{"compound": "BaFe2Si2", "space_group": "I4/mmm", "system": "(100) surface, 8.1 Å film", "method": "PBEsol+DMFT", "largest paramagnetic-state d-shell local moment at long times [μ_B]": 1.560, "highest instantaneous on-site magnetic moment of the d electrons [μ_B]": 2.129}
{"compound": "TaRu3Si2(101)", "space_group": "P4/mmm, tetragonal", "system": "11.1 Å film", "method": "GGA-PBEsol", "computed bandgap energy [eV]": 0.0}